HSE06//r2SCAN+rVV10 run on H-adsorbed GaN(10-10) (θ = 18.3 H/nm², initially adsorbate-free surface), reaction 1/2 H2(g) → H(surface), 0.99 nm² cell (remark: not checked against measurements; a rebuilt layer, which a real surface needn't reach) finished: mean energy of reaction for building up this coverage from zero = -0.57 eV, mean differential reaction energy over the coverage step from 12.2 per nm² to this coverage = 0.17 eV
RPA@PBEsol//r2SCAN+rVV10 run on diamond(111), with one H on each top C atom, after adsorbing 1.1 HF per nm², reaction HF(g) → HF(surface, split or whole), 0.88 nm² cell (remark: r2SCAN+rVV10 missed its lab check on metals; a rebuilt layer, which a real surface needn't reach; this coverage is unstable against its neighbours, or a lower structure was missed) finished: mean energy of reaction for building up this coverage from zero = 2.84 eV
RPBE//r2SCAN+rVV10 run on initially bare ZrN(100), after adsorbing 9.5 F per nm², reaction HF(g) → F(surface) + 1/2 H2(g), 0.84 nm² cell (remark: not checked against measurements; a rebuilt layer, which a real surface needn't reach; its electronic state is in doubt) finished: mean energy of reaction for building up this coverage from zero = -1.69 eV
rev-vdW-DF2//r2SCAN+rVV10 run on germanium (111), monolayer hydrogen-terminated (one H per top Ge atom), after 2.4 H per nm² are replaced by bromine, reaction H(surface) + HBr(g) → Br(surface) + H2(g), 1.25 nm² cell (remark: r2SCAN+rVV10 missed its lab check on metals) finished: mean energy of reaction for building up this coverage from zero = -0.95 eV, mean differential reaction energy over the coverage step from 0.8 per nm² to this coverage = -0.94 eV
rev-vdW-DF2//r2SCAN+rVV10 run on HCl/hydroxylated m-ZrO2(001), θ(HCl) = 5.6 nm⁻², bridging OH before adsorption 7.5 nm⁻², reaction HCl(g) → HCl(surface, split or whole), 1.07 nm² cell (remark: not checked against measurements; a rebuilt layer, which a real surface needn't reach) finished: mean energy of reaction for building up this coverage from zero = -1.05 eV, mean differential reaction energy over the coverage step from 3.7 per nm² to this coverage = -0.60 eV
r2SCAN+rVV10 run on H-terminated 4H-SiC(000-1) (one H per top C) with 9.2 H per nm² replaced by Br, reaction H(surface) + HBr(g) → Br(surface) + H2(g), 0.98 nm² cell (remark: this method missed its lab check on metals; a rebuilt layer, which a real surface needn't reach; on the hexagonally stacked one of this polytype's two terraces) finished: mean energy of reaction for building up this coverage from zero = 1.32 eV, mean differential reaction energy over the coverage step from 6.1 per nm² to this coverage = 2.34 eV
r2SCAN+rVV10 run on I-adsorbed InP(110) (θ = 8.2 I/nm², initially adsorbate-free surface), reaction I(g) → I(surface), 1.47 nm² cell (remark: this method missed its lab check on metals; a rebuilt layer, which a real surface needn't reach) finished: mean energy of reaction for building up this coverage from zero = -2.28 eV
r2SCAN+rVV10 run on initially bare Al(100), after adsorbing 12.6 I per nm², reaction I(g) → I(surface), 1.27 nm² cell (remark: this method missed its lab check; a lower structure may exist; a rebuilt layer, which a real surface needn't reach) finished: mean energy of reaction for building up this coverage from zero = -2.34 eV
rev-vdW-DF2//r2SCAN+rVV10 run on hydroxylated, reconstructed tetragonal SrTiO3(001) with a SrO termination, twofold Sr-bridging OH and lattice OH, following replacement of 3.3 OH per nm² by F, reaction OH(surface) + 1/2 F2(g) → F(surface) + 1/2 O2(g) + 1/2 H2(g), 1.21 nm² cell (remark: not checked against measurements) finished: mean energy of reaction for building up this coverage from zero = -1.02 eV
HSE06//r2SCAN+rVV10 run on α-cristobalite SiO2(101) in reconstructed form, with surface NH2, after F substitution of 0.6 NH2 per nm², reaction NH2(surface) + HF(g) → F(surface) + NH3(g), 1.63 nm² cell (remark: not checked against measurements; the surface is metastable, as it has a lower form) finished: mean energy of reaction for building up this coverage from zero = -0.83 eV
HSE06//r2SCAN+rVV10 run on bare 2×2-reconstructed Si(111) containing adatoms and rest atoms, following bromine adsorption to 1.3 × 10¹⁴ cm⁻², reaction HBr(g) → Br(surface) + 1/2 H2(g), 1.53 nm² cell (remark: r2SCAN+rVV10 missed its lab check on metals) finished: mean energy of reaction for building up this coverage from zero = -1.72 eV